The reaction O-H* + RuCp2 → O-Ru(C5H5)* + CpH (RuCp2 = bis(cyclopentadienyl)ruthenium) on amorphous SiO₂ film surface with an areal OH density of 4.1/nm² (1.45 nm² supercell, gas pressure 10 Pa) was studied in transition-state theory on rev-vdW-DF2//r2SCAN+rVV10 (remark: not checked against measurements; includes a surface proton's move; one patch of a glass that a learned potential made; the reference surface relaxed to a lower form; the slab has a lower form), where its EA (Arrhenius) for volatile product desorption at 250 °C equals 0.91 eV and its log10 of the desorption rate constant of the gaseous product in s⁻¹ at 250 °C equals 9.2.